mBEEF predicts that HfGeO4 (I-4m2) (lattice parameters set to HfSnO4 values) has a calculated band gap of 2.62 eV.

PBEsol predicts that Ti2W3 (R-3m) ((0001) biaxial strain, ε∥ = +3%, ε⊥ = 0) has a density of states within about 0.2 eV of the Fermi level of 1.216 states/eV per atom, an energy relative to the unstrained cell of 42.41 meV/atom and a mean in-plane stress, positive in tension of 13.48 GPa.